Simulation summary

single Ge-for-Si substitution in the terminating Si plane of PtSi(011), b < a < c setting by r²SCAN+rVV10 on rescaled rev-vdW-DF2 geometries (remark: the same calculation in rev-vdW-DF2 missed its lab check on pure metals) -> substitution energy of Ge for Si relative to bulk Ge and bulk Si -0.22 eV, segregation energy relative to the equivalent site 5.1 Å below the surface (negative if this site is favored) -0.69 eV
W in place of one Rh atom 2.3 Å below the Al/Rh-terminated RhAl(110) surface by rev-vdW-DF2 (remark: this method missed its lab check on pure metals) -> substitution energy of W for Rh relative to bulk W and bulk Rh 3.57 eV, segregation energy relative to the equivalent site 4.3 Å below the surface (negative if this site is favored) 0.11 eV
La substituted at the Ta position in non-crystalline TaN, unweighted average over sites by RPBE on r²SCAN geometries (remark: not checked against measurements; a learned potential made the glass) -> site-substitution energy against elemental bulk La and Ta 0.87 eV
CoSi₂(110) slab with one As atom substituted at the Co site 3.8 Å below its Co/Si-terminated surface by BEEF-vdW on rescaled rev-vdW-DF2 geometries (remark: the same calculation in rev-vdW-DF2 missed its lab check on pure metals) -> E_f(As_Co) vs. AsH₃(g) − 3/2 H₂(g) and FM solid Co 1.71 eV
N in place of one Ta atom 4.6 Å below the Ta(110) surface, N relaxes off the site by BEEF-vdW on rescaled rev-vdW-DF2 geometries (remark: the same calculation in rev-vdW-DF2 missed its lab check on pure metals) -> substitution energy of N for Ta (N referenced to gas-phase NH₃ minus 3/2 H₂, Ta to solid Ta) 1.01 eV
W-doped Mo(111) (one substitutional W in the topmost layer) by rev-vdW-DF2 (remark: this method missed its lab check on pure metals) -> substitution energy of W for Mo relative to bulk W and bulk Mo 0.41 eV, segregation energy relative to the equivalent site 5.2 Å below the surface (negative if this site is favored) 0.39 eV
C_Ru in RuAl(110) (Al/Ru-terminated, site depth 2.1 Å), off-site relaxation of C by r²SCAN+rVV10 on rescaled rev-vdW-DF2 geometries (remark: the same calculation in rev-vdW-DF2 missed its lab check on pure metals; the slab may have a lower magnetic state) -> substitution energy E_subst with CH₄ gas minus 2 H₂ as the C source and solid Ru as the Ru sink 3.43 eV, segregation energy relative to the equivalent site 4.2 Å below the surface (negative if this site is favored) -0.91 eV
one substitutional oxygen atom on the titanium sublattice 2.8 Å beneath the Si/Ti-terminated (131) facet of TiSi₂ in the C54 structure, unit cell with a < b < c, O leaves the site during geometry optimization by BEEF-vdW on rescaled rev-vdW-DF2 geometries (remark: the same calculation in rev-vdW-DF2 missed its lab check on pure metals) -> formation energy of substitutional O on the Ti site relative to H₂O(g) − H₂(g) and Ti(s) 3.54 eV, segregation energy relative to the equivalent site 4.6 Å below the surface (negative if this site is favored) -0.08 eV